DFT results

Calculations on Cu₂AlInW₄O₁₆ in C2 with r2SCAN+D3(BJ)-ATM yield a CBM effective mass of 1.62 m₀.
With PBEsol, we obtain for Hf₂Si₂SeS in P4mm (remark: without LO-TO splitting) a maximum zone-center phonon frequency (no LO-TO splitting) of 350 cm^-1.
With PBEsol, we obtain for AsNO in P3₂ (remark: without LO-TO splitting) a maximum zone-center phonon frequency (no LO-TO splitting) of 968 cm^-1.
Calculations on Ga₂AlIn₂Sb₅ in R3m with r2SCAN yield a lowest Γ-point phonon frequency excluding acoustic modes (imaginary reported as negative) of 29.46 cm^-1.